With GGA-PBE, we obtain for neutral V_Li in cubic LiSrTiH6 [#216] (36-atom cell) a net spin moment of the cell of 3 μB and a largest spin moment on one atom of 0.640 μB.